Formula & Space group & System & Functional & Remark & Result & measured \\
\hline
monoclinic ordered Cd$_{0.25}$Zn$_{0.75}$S & Cm & at 12 GPa & GLLB-SC & - & orientationally averaged effective hole mass (harmonic average) 0.533 m₀ & - \\
CuPt-ordered Ga2PAs & R3m & -1.5% biaxial strain in the (11-20) plane & HSE06@PBE & - & calculated minimum direct energy gap 1.772 eV & GaP0.5As0.5 (alloy, F-43m): smallest direct gap = 2.04 eV (polycrystal, 1e+17 carriers per cm³, 300 K, electroreflectance) \\
ScIn2AlN4 & Cmmm & - & vdW-DF-cx & - & min. optical phonon freq. at Γ (imag. as negative) 117.0 1/cm & - \\
tetragonal Al$_2$Ru & I4/mmm & +1% biaxial strain in the (001) plane, other dimensions held & PBE & - & min. optical phonon freq. at Γ (imag. as negative) 235.9 1/cm & - \\
cubic Bi$_{12}$Os$_4$La & Im$\bar{3}$ & - & PBE & without LO-TO splitting & top zone-centre optical mode 159 1/cm & - \\
tetragonal TiSnPb$_2$O$_6$ & P4mm & - & PBEsol & - & calculated VBM–CBM gap 2.22 eV & - \\
In2GaPAs2 & Cm & +2% biaxial strain in the (001) plane & SevenNet-l3i5 (machine-learned potential) & without LO-TO splitting & top zone-centre optical mode 318 1/cm & - \\
HfTeSe & - & sheet & LDA & - & calculated VBM–CBM gap 0.00 eV & - \\
HfSnSe4 & - & sheet & r2SCAN & - & WF 6.02 eV & - \\
trigonal Bi$_2$Ni$_6$Sc & P3m1 & - & PBE & - & largest on-site spin moment 0.280 μB & - \\
monoclinic Pt$_2$Co$_2$SiGe & Pm & - & vdW-DF-cx & - & density of states N(E) averaged over approximately E$_F$ ± 0.4 eV 0.684 states/eV per atom; spin polarization P close to the Fermi level -29.38 %; largest on-site spin moment 0.764 μB & - \\
L12 Ag$_3$Au & - & - & PET-OMat-S (machine-learned potential) & - & volume 17.8 A^3/atom & - \\
orthorhombic Sn$_2$GeSiO$_8$ & Cmmm & +1.2% uniaxial strain along [001] & MACE-MPA-0 (machine-learned potential) & - & volume 10.7 A^3/atom & - \\
rhombohedral NaLaS$_2$ (sodium lanthanum disulfide) & R$\bar{3}$m & at 4.5 GPa & PBE0@PBE & - & calculated minimum direct energy gap 4.376 eV & - \\
Cs2Li3MnO4 & Ibam & - & r2SCAN & - & largest on-site spin moment 3.540 μB & - \\
tetragonal Ni$_3$Co$_3$FeMn & P4mm & -1% uniaxial strain along [110] & PET-OMat-S (machine-learned potential) & - & volume 11.0 A^3/atom & - \\